Simulation summary

[PBE] cadmium tin antimonide CdSnSb2 (#160), (11-20) slab, 9.4 Å film: ionization potential = 4.54 eV